First-principles data

We ran PBEsol on LaY5N6 (space group C2/m, monoclinic) and found that its shear modulus (Hill average) is 113.0 GPa, its Young's modulus (Hill average) is 275.3 GPa, its Poisson's ratio (Hill average) is 0.217, its longitudinal speed of sound in a polycrystal is 7.120 km/s, its transverse speed of sound in a polycrystal is 4.278 km/s and its elastic Debye temperature is 571.8 K.
When the point defect Lu(Ti) in L12 TiIr3 (sublattice concentration 1/8) is calculated with HSE06 (remark: doubtful: it includes the strain energy of another functional's geometry), the substitution energy is 1.42 eV.
We ran PBEsol on BaCoTaO5(110) surface (space group C2/c, monoclinic) (d_slab = 10.6 Å) and found that its density of states within about 0.2 eV of the Fermi level is 0.327 states/eV per atom, its spin polarisation near the Fermi level is -99.96 % and its largest spin moment on one atom is 2.714 μB.
When Mn2PtCu (space group F222, orthorhombic) is calculated with PBEsol (remark: not the ground state), the bulk modulus is 156 GPa.
When the (11-20) surface of In3GaN4 (space group R-3m) (6.4 Å film) is calculated with optPBE-vdW (remark: doubtful: it includes the strain energy of another functional's geometry), the surface energy is 1.35 J/m2.
When W2Mo(110) surface (space group I4/mmm, tetragonal) (d_slab = 11.1 Å) is calculated with r2SCAN, the surface energy is 3.39 J/m2.
We ran PBEsol on MnPb2 (space group I4/mcm, tetragonal) (remark: not the ground state) and found that its energy of formation is 0.26 eV/atom.
We ran r²SCAN+SOC on the point defect Nb(Ta) in TaRhNiZn (space group I-4m2, tetragonal) (sublattice concentration 1/8) (remark: doubtful: the average over energy may be far from the value at the Fermi level itself, and can even change the other way) and found that its density of states within about 0.4 eV of the Fermi level is 0.542 states/eV per atom.